Formula, Space group, System, Method, E_vac − E_VBM [eV]
CaBi₂O₄(110), "C2/m, #12", film thickness 13.3 Å, r²SCAN, 5.83